With PBEsol+D3, we obtain for Ga4InPAs4 in Imm2, orthorhombic (remark: doubtful: it includes the strain energy of another functional's geometry) a ΔEf of -0.30 eV/atom. With PET-OMat-S (machine-learned potential), we obtain for Al3InSb2As2 in P1, triclinic a volume of 28.2 Å^3/atom.